When a surface Hf atom (bonded to 3 O and 4 F, and to P of the adsorbate; 2.1 Å below the adsorbate-free surface's top heavy atom) beside intact adsorbed PH3 on fluorinated monoclinic HfO2(-111) surface (18.3 F/nm²) (surface coverage 0.76 nm⁻²) is calculated with r2SCAN ΔSCF on r2SCAN+rVV10 geometries (remark: its lab check passed, but had no case like this; the surface is metastable, as it has a lower form; a bond of the surface opens; less sure for a transition metal in a compound), the core-level Hf 4f7/2 binding-energy shift (relative to the substrate's own line) is 0.90 eV, the initial-state part of the Hf 4f7/2 shift (relative to the substrate's own line) is 0.76 eV and the final-state (screening) part of the Hf 4f7/2 shift (relative to the substrate's own line) is 0.14 eV.